Computed values

Task: estimate the DFT (LDA) result for In3Al2PAs4 in #44.
Answer: average electron effective mass 0.04 m_0

Task: estimate the DFT (r2SCAN) result for CsRb3Pd2H8 in #81.
Answer: average electron effective mass 0.99 m_0

Task: estimate the DFT (r2SCAN) result for Mg5BeNiO8 in Immm.
Answer: average electron effective mass 0.96 m_0

Q: What does r²SCAN+D3(BJ) give for KCaBrI2 in #11?
A: The average electron effective mass is 0.79 m_0.